DFT results

1. In<sub>6</sub>Al (No. 12), (110) surface plane, d<sub>slab</sub> = 9.6 Å: r2SCAN+D3(BJ)-ATM (remark: doubtful) electronic DOS in a window of about ±0.2 eV centered on the Fermi energy 0.361 states/eV per atom